First-principles data

According to r2SCAN molecular dynamics, the recoil ejection of O from the surface of initially clean Al(110) with 1.1 O atoms added per nm² (9.075 eV primary knock-on atom O in the topmost position, 3 O–Al bonds to the slab, directed along the normal toward vacuum, 0.90 nm² cell, 0 K, one simulation) has a vertical rise Δz of O at 5.24 fs of 0.54 angstrom, a vertical rise Δz of O at 10.98 fs of 1.07 angstrom, a vertical rise Δz of O at 16.57 fs of 1.51 angstrom, a vertical rise Δz of O at 24.68 fs of 2.02 angstrom, a vertical rise Δz of O at 34.31 fs of 2.51 angstrom and a vertical rise Δz of O at 47.81 fs of 3.06 angstrom.